Measurements on Ag2ZnSiS4 (monoclinic, Pc) find a band gap of 3.28 eV (direct). With TASK, we obtain for kesterite Ag$_2$ZnSiS$_4$ a computed minimum direct energy gap of 3.236 eV.